Computed values

near-interface V_O in a SiO2/Si3N4 stack, a-SiO2 side, 2.6 Å from interface 2, site with 2 Si nearest neighbors | TASK (remark: one site in one model; a metastable level in HSE06; not converged with the cell's size; the same calculation in HSE06 missed its lab check) | E(+2/+1) − E_V, with E_V of amorphous Si3N4 0.82 eV
a-Al2O3/a-Si3N4 interface with a nearby nitrogen vacancy, d = 0.2 Å from interface 2 into a-Si3N4, first shell 2 Al / 2 Si | HISS (remark: one site in one model; a metastable level in HSE06; the same calculation in HSE06 missed its lab check) | E(+1/0) − E_V, with E_V of amorphous Si3N4 2.00 eV
missing N atom near the interface of a Si3N4 film on Si(111), a-Si3N4 side, 3.6 Å from interface 2, site with 3 Si nearest neighbors | HSE06 (remark: one site in one model; a metastable level; the glass itself may hold the carrier; the carrier is trapped on other atoms nearby; not converged with the cell's size; this method missed its lab check) | E(0/-1) − E_V, with E_V of amorphous Si3N4 2.34 eV | separation between the amorphous Si3N4 conduction-band edge and the 0/-1 trap level, E_C − E_t 2.10 eV